Computed values

Zn3HgS2Se2 (R3m) by r2SCAN -> density 5.663 g/cm^3, mean nearest-neighbor separation 2.414 Å, lattice constant a 3.993 Å, cell length c 39.42 Å, mean bond length between the Zn site and its 4 nearest neighbours 2.427 Å